r²SCAN+rVV10 run on Co2Al9(001) [P21/c]/GeO2(100) [P42/mnm] interface (remark: this method failed a lab check: work of separation) finished: interfacial work of separation = 2.06 J m-2